Computed values

We ran WC on TiMo3 (0 1 0) [Cmmm] (11.2 Å thick film) and found that its work function is 4.6 eV.
We ran mTASK on the (10-10) surface of BaLaTe2 [R-3m] (8.0 Å film) and found that its work function is 2.3 eV.
When the (101) surface of Pt4Au [I4/m] (10.0 Å film) is calculated with HSE06, the work function is 5.2 eV.
We ran r2SCAN on In5S7 (1 1 0) [C2/m] (3.6 Å thick film) and found that its work function is 5.0 eV.
We ran LDA on a thin film exposing the (001) face of YAl (~11 Å thick, outermost Al replaced by In) and found that its work function is 3.8 eV.
We ran r2SCAN on HfCoNiGa (1 1 0) [F-43m] (6.3 Å thick film) and found that its work function is 4.3 eV.
We ran HSE06 on the (10-10) surface of IrCu3 [P63/mmc] (13.4 Å film) and found that its work function is 5.1 eV.
When BaMgAg2In (1 0 0) [I-4m2] (4.5 Å thick film) is calculated with LDA, the work function is 3.2 eV.
We ran r²SCAN+rVV10 on Y2Ni3 (1 1 0) [Cmce] (8.8 Å thick film) and found that its work function is 3.4 eV.
We ran optB86b-vdW on a free-standing 2D crystal of MnCoO4 [C2/m] (3 layers thick) (remark: doubtful) and found that its work function is 7.8 eV.
When a sheet of TaWS2Se2 is calculated with PBEsol (remark: doubtful), the work function is 5.7 eV.
When Sc4CoSb (1 1 0) [C2/c] (12.8 Å thick film) is calculated with r²SCAN+rVV10, the work function is 3.7 eV.
When the (110) surface of HfPd2Ag [P4/mmm] (12.0 Å film) is calculated with LDA, the work function is 4.5 eV.
When Ti4SiC2Sb (11-20) [P-6m2] (4.7 Å thick film) is calculated with PBEsol, the work function is 3.8 eV.
When a thin film exposing the (010) face of TaWMo2 (≈9-Å-thick layer with the outermost Mo substituted by Ru, indices in the ordered crystal's lattice basis) is calculated with r2SCAN, the work function is 4.6 eV.
We ran r2SCAN on Ta6VFe (1 0 0) [I4/mmm] (4.5 Å thick film) and found that its work function is 4.6 eV.
We ran HSE12s on Mo2CoNiSi2 (11-20) [R3m] (5.8 Å thick film) and found that its work function is 4.4 eV.
We ran r²SCAN+D3(BJ)-ATM on MgV4GaC2 (11-20) [P-6m2] (7.3 Å thick film) and found that its work function is 3.6 eV.
When a neutral Rh-site vacancy (VRh) in a sheet of Nb2RhS6 (45 atoms/cell) is calculated with rev-vdW-DF2 (remark: doubtful), the work function is 6.2 eV.
When V3Cr2Ru (1 0 1) [P4/mmm] (11.0 Å thick film) is calculated with LDA, the work function is 3.7 eV.
When NiCuTe (0 0 1) [P4/nmm] (11.5 Å thick film) is calculated with HSE06, the work function is 4.4 eV.
When CeRuSn (0 1 0) [C2/m] (7.1 Å thick film) is calculated with PBEsol, the work function is 3.7 eV.
We ran TM on MgAuZn2 (1 0 0) [I-4m2] (12.2 Å thick film) and found that its work function is 4.2 eV.
When Ti5Zn2Al (1 0 0) [I4/mmm] (9.9 Å thick film) is calculated with BEEF-vdW, the work function is 4.1 eV.